Calculations on vacancy-mediated tin diffusion in Mo3Al (Pm-3n, cubic) (occupying the Mo lattice site, associated with a missing Mo atom) with optB86b-vdW on r²SCAN geometries (remark: the same calculation in r2SCAN missed its lab check; an upper bound) yield an activation energy of diffusion at a fixed vacancy concentration of 2.32 eV.